First-principles data

formula, space group, system, theory, remark, result
RaAuAs, Cmcm, -, r²SCAN+rVV10, -, density 8.94 g/cm³; energy above competing phases 65 meV/atom; cohesive energy 3.76 eV/atom
(001)-oriented MgPt2Au surface, P2/m, -, r²SCAN, -, surface energy 0.79 J/m²
Li2Nb8Rh7Pt2, R-3m, -, r²SCAN+rVV10, the magnetic order is undecided, largest atomic moment 0.17 μB; magnetisation 0.01 T; size of the spin polarisation at Fermi level 2 %; lead of parallel spins over the best other order 0.0 meV per magnetic atom
ErZrRu2, P4/mmm, (001) surface, PET-MAD, -, "transition-state energy for splitting N2 by a learned potential, which relaxed the structures -0.02 eV; adsorption energy of whole N2 by a learned potential, which relaxed the structures -1.08 eV; energy of N2's fragments side by side by a learned potential, which relaxed the structures -0.55 eV"
(01-12)-oriented CeZrOs4 surface, P-3m1, -, PBE, -, work function 3.69 eV
Si(111) with an overlayer of F, -, -, HSE06, -, ionisation potential 7.11 eV
Ba2ScRh3, Immm, -, r²SCAN, -, density 6.88 g/cm³; cohesive energy 4.42 eV/atom; states at Fermi level 0.824 per eV per atom
YAgPo2, P-42_1m, -, r²SCAN+rVV10, -, volume 31.3 Å³ per atom
"AlP (Cd knock-on, strain +0.2%)", -, -, PBEsol Born-Oppenheimer dynamics, -, displacement threshold 6.80 eV
{Ca11Y1}[Al4Sc3Mg1](Si9Ge3)O48:Ce, -, -, PBEsol, -, lattice constant of the host 12.079 Å
BiZrF7, P2_1, "element: F, temperature: 800, vacancies: 0", "PET-MAD, by classical dynamics", an upper limit, "log10 of F's tracer diffusion coefficient (or its upper limit) at 800 K in the perfect crystal, in dynamics under a universal potential -7.38 cm²/s; log10 of F's ionic conductivity (or its upper limit) at 800 K in the perfect crystal, in dynamics under a universal potential -2.52 S/cm"
L12 NiPt3, -, -, PBE, -, density 18.36 g/cm³; energy above competing phases -18 meV/atom; cohesive energy 5.41 eV/atom; states at Fermi level 1.61 per eV per atom
TbScP2, R-3m, -, r²SCAN, -, density 5.28 g/cm³; energy above competing phases 21 meV/atom; states at Fermi level 0.09 per eV per atom
Pb in the Ag matrix at −1.5 GPa and a temperature of 320 °C, -, -, VASP (PBE), positive pressure is hydrostatic tension, solute-vacancy binding energy 0.321 eV; exchange barrier 0.308 eV; attempt frequency 1.41 THz; log10 of the solute's D in cm²/s -13.34
LaSiTe, P21/m, no spin, r²SCAN, -, density 5.97 g/cm³; cohesive energy 4.66 eV/atom; states at Fermi level 0.516 per eV per atom
Sr2NI, R-3m, -, r²SCAN+rVV10, -, computed least direct gap 2.20 eV
LuPdTe, F-43m, -, r²SCAN+rVV10, -, formation energy -0.89 eV per atom
K5LiSc6Cl12F12, P21, -, r²SCAN, -, volume 22.0 Å³ per atom
"crystal of GaSe grown at anion share 1 and a temperature of 900 °C, with beryllium doping of 10^17.8 per cm³", -, -, our DFT code (r²SCAN), "in holes, at the solubility limit", log10 of the doping limit per cm³ 17.31
ScRuH, Pmma, (010) surface, r²SCAN, -, surface energy 2.36 J/m²
"GaP, doped with 10^19.3 cm⁻³ Zn, grown at 950 °C with anion share 0.5 and 10^−1 bar of hydrogen, annealed at 550 °C", -, -, HSE (33% exact exchange) with charged-cell correction, -, acceptor level 0.0474 eV
(11-20)-oriented wurtsalt ZnZrN2 surface, P3m1, -, r²SCAN+rVV10, -, semilocal ionisation energy 4.36 eV; semilocal electron affinity 1.84 eV
BaPdH2, P4/mmm, -, r²SCAN, -, density 6.62 g/cm³; energy above competing phases 41 meV/atom; cohesive energy 3.25 eV/atom; states at Fermi level 0.20 per eV per atom
tetragonal LiBO2, -, -, r²SCAN, -, magnetic moment 0.00 μB per atom